Simulation summary

DFT-PBEsol gives Ti4Ir3(0001) [No. 176] (11.0-Å-thick slab) a γ_surf of 2.4 J/m2.

r²SCAN+rVV10 predicts that a neutral vacancy on the Co sublattice (V_Co) in Co3Si [No. 221] (Co-rich environment, 32 atoms per supercell) has a defect formation energy of 1.0 eV.